Simulation summary

- 1T-HfSe2 (P-3m1), at 3 GPa: rev-vdW-DF2 (remark: without LO-TO splitting) highest zone-center phonon 225 cm-1